DFT results

We ran GLLB-SC on CBrAs [R3m] ((0001) biaxial strain, ε = -1.5%) and found that its calculated smallest direct gap is 4.813 eV. In experiments on unstrained As2S3 (phase not stated), the smallest direct gap is 2.9 eV (single crystal, optical absorption and reflectivity). When orpiment (arsenic trisulfide) (-3.6% uniaxial deformation along [001]) is calculated with GW (G0W0 from HSE06), the calculated smallest direct gap is 3.318 eV.